First-principles data

HSE06 on r2SCAN geometries gives Ni in an interstitial site at the Si core of the sessile vacancy-type Frank partial in SiC (space group #186) (4H polytype, b = 1/4[0001], line direction ⟨11-20⟩, fault plane (0001), lowest-energy core found, one defect every 12.3 Å along the line) (remark: the same calculation in r2SCAN missed its lab check in Si; the clean core has a lower form, which was corrected for; the core shifts or is rebuilt, so it depends on the defects' spacing) a binding energy to the dislocation (positive = attractive) for a mid-gap Fermi level, charge state +1 at the core and 0 in the bulk of 2.41 eV, a segregation energy to the dislocation for charge state +1, sign chosen so that positive means attraction of 3.27 eV and a segregation energy to the dislocation for charge state 0, sign chosen so that positive means attraction of 2.35 eV. HSE06 on r2SCAN geometries gives Co on Si's site at the 90° Shockley partial in Si (space group Fd-3m) (Burgers vector 1/6⟨112⟩, line along ⟨110⟩, glide plane (111), core structure: glide set, with the double-period reconstruction, one defect per 15.4 Å of line) (remark: the same calculation in r2SCAN missed its lab check) a segregation energy to the dislocation with EF at VBM + 0.09 eV, sign chosen so that positive means attraction of 0.93 eV and a segregation energy to the dislocation with EF at VBM + 0.97 eV, sign chosen so that positive means attraction of 0.70 eV.